{"compound": "orthorhombic Cd₅Te₆Zn", "space_group": "I222, no. 23", "system": "Sb_Te (next to 3 Cd and 1 Zn), 1 in 12", "method": "PET-OMAD-S (machine-learned potential)", "substitution energy [eV]": 1.05}
{"compound": "niggliite (PtSn)", "system": "Ti_Pt, 1 in 16", "method": "r²SCAN-L", "remark": "doubtful: it includes the strain energy of another functional's geometry", "substitution energy [eV]": 1.06}
{"compound": "tetragonal B₂LaNRh₂", "space_group": "I4/mmm, no. 139", "system": "O_N, 1 in 5", "method": "SevenNet-l3i5 (machine-learned potential)", "substitution energy [eV]": -1.11}
{"compound": "trigonal HgSe₄Zn₃", "space_group": "P3m1, no. 156", "system": "Ag_Hg, 1 in 4", "method": "DFT-PBEsol", "substitution energy [eV]": 0.50}
{"compound": "trigonal AlTi", "space_group": "P3m1, no. 156", "system": "Ta_Ti (site 1 of 5), 1 in 20", "method": "SevenNet-0 (machine-learned potential)", "substitution energy [eV]": 0.23}
{"compound": "monoclinic AlN₆Sc₄Y", "space_group": "Pm, no. 6", "system": "Hf_Sc (site 4 of 4), 1 in 16", "method": "DFT (r2SCAN)", "remark": "doubtful: the cells may differ in a second way, such as a distortion that only some of them made, so their differences needn't come from the stated change", "substitution energy [eV]": -0.32}
{"compound": "triclinic Hf₃N₈Zr₅", "space_group": "P1̄, no. 2", "system": "O_N (site 2 of 4), 1 in 16", "method": "N12", "remark": "doubtful: it includes the strain energy of another functional's geometry", "substitution energy [eV]": -1.49}
{"compound": "MgNiSi", "space_group": "I4/mmm", "system": "Ge substituting for Si, 1 in 10", "method": "DFT (LDA)", "remark": "doubtful: it includes the strain energy of another functional's geometry", "substitution energy [eV]": 0.15}
{"compound": "In2GaAlAs4", "space_group": "I-42m", "system": "Pb substituting for Ga, 1 in 5", "method": "DFT (r2SCAN)", "remark": "doubtful", "substitution energy [eV]": 1.41}
{"compound": "orthorhombic ClH₂LiO", "space_group": "Pmma, no. 51", "system": "F_O, 1 in 8", "method": "DFT-PBEsol", "remark": "doubtful: the cell's symmetry or starting geometry may have kept it from a lower structure", "substitution energy [eV]": 4.12}
{"compound": "Cd3ZnS3Te", "space_group": "R3m", "system": "Cl substituting for Te, 1 in 4", "method": "vdW-DF-C09", "remark": "doubtful: it includes the strain energy of another functional's geometry", "substitution energy [eV]": -0.70}
{"compound": "tetragonal Ir₂Zr", "space_group": "I4₁/amd, no. 141", "system": "Nb_Zr, 1 in 8", "method": "PET-MAD-S 1.6 (machine-learned potential)", "substitution energy [eV]": 0.71}
{"compound": "tetragonal CrCu₄Se₄", "space_group": "I4̄2m, no. 121", "system": "Mo_Cr, 1 in 4", "method": "PET-OMat-S (machine-learned potential)", "substitution energy [eV]": 0.59}
{"compound": "orthorhombic LaGaO3", "space_group": "Pnma", "system": "Nb substituting for La, 1 in 8", "method": "DFT (r2SCAN)", "remark": "doubtful: it includes the strain energy of another functional's geometry", "substitution energy [eV]": 6.10}
{"compound": "hexagonal HfN₆Nb₃Ta₂", "space_group": "P6̄m2, no. 187", "system": "Zr_Ta, 1 in 8", "method": "hybrid DFT (HSE06)", "substitution energy [eV]": -0.99}
{"compound": "monoclinic AlIn₅P₆", "space_group": "C2, no. 5", "system": "Te_P (site 3 of 3), 1 in 18", "method": "DFT-PBEsol", "remark": "doubtful: it relaxed to a cell whose proportions differ from the given one's by over 8%", "substitution energy [eV]": 0.97}
{"compound": "macedonite (O₃PbTi)", "system": "As_O (1-fold site), 1 in 18", "method": "r²SCAN+rVV10", "substitution energy [eV]": 6.52}
{"compound": "ferroelectric RDP (H₂O₄PRb)", "system": "N_O (next to 1 H and 1 P), 1 in 16", "method": "hybrid DFT (HSE06)", "remark": "doubtful: the cell isn't fully relaxed", "substitution energy [eV]": 4.78}
{"compound": "orthorhombic AsIn₅P₂Sb₂", "space_group": "F222, no. 22", "system": "Ge_In (next to 4 Sb), 1 in 15", "method": "MS-PBEl", "remark": "doubtful: it includes the strain energy of another functional's geometry", "substitution energy [eV]": 0.89}
{"compound": "tetragonal As₂In₄PSb", "space_group": "I4̄, no. 82", "system": "Si_As (site 2 of 2), 1 in 8", "method": "PET-OMAD-S (machine-learned potential)", "substitution energy [eV]": 1.22}
{"compound": "B1 PbSe", "system": "P_Pb, 1 in 16", "method": "DFT (r2SCAN)", "substitution energy [eV]": 2.73}
{"compound": "NiSeO4", "space_group": "Cmcm", "system": "Nb substituting for Se, 1 in 6", "method": "DFT-PBEsol", "substitution energy [eV]": -6.14}
{"compound": "tetragonal Au₄GeSr₅", "space_group": "P4/mmm, no. 123", "system": "Ba_Sr (site 3 of 3), 1 in 20", "method": "DFT-PBEsol", "substitution energy [eV]": 0.09}
{"compound": "CoO₂Pd delafossite", "system": "Li_Co, 1 in 7", "method": "DFT-PBEsol", "remark": "doubtful", "substitution energy [eV]": -0.95}